Simulation summary

Formula	Space group	Case	Theory	Remark	Result
VS2	#136	(100) face, d_slab = 17.0 Å	PBE	doubtful: it includes the strain energy of another functional's geometry	surface energy γ 0.26 J/m²
Cd2V2O7	#12	(110) face, d_slab = 11.1 Å	r2SCAN	-	ionisation energy 7.54 eV